{"formula": "CaTlI3", "sg": "P2_1/m", "case": "2D sheet, 4 layers", "xc": "HSE06", "calculated band gap [eV]": 4.0}
{"formula": "MgNiIn5", "sg": "P4/mmm", "case": "neutral vacant nickel site (Va(Ni)), 28-atom cell, from the pure elements", "xc": "PBEsol", "formation enthalpy [eV]": 0.4}
{"formula": "In2AlPSbAs", "sg": "Pm", "xc": "BEEF-vdW", "remark": "doubtful: it includes the strain energy of another functional's geometry", "E_f [eV atom⁻¹]": -0.2}
{"formula": "Ba3ZrRu2O9", "sg": "P6_3/mmc", "xc": "LDA", "remark": "doubtful: it includes the strain energy of another functional's geometry", "E_f [eV atom⁻¹]": -2.7}
{"formula": "HfZrMoRh", "sg": "F-43m", "case": "neutral vacant zirconium site (Va(Zr)), 32-atom cell, from the pure elements", "xc": "r2SCAN", "formation enthalpy [eV]": 5.0}
{"formula": "Cs2AgCl3", "sg": "Pnma", "case": "neutral vacant chlorine site (Va(Cl)) (site 1 of 3), 48-atom cell", "xc": "r2SCAN", "total magnetic moment per cell [Bohr magnetons]": 1, "highest spin moment of any atom [Bohr magnetons]": 0.216}
{"formula": "Nb2NiAl3(10-10) surface", "sg": "P6_3/mmc", "case": "13.3 Å film", "xc": "PBEsol", "work function Φ [eV]": 4.1}
{"formula": "RbKPtTe2", "sg": "Imm2", "case": "sodium-for-rubidium substitution (Na(Rb)), 1 in 8", "xc": "mBEEF", "remark": "doubtful: it includes the strain energy of another functional's geometry", "ΔE_sub [eV]": 0.6}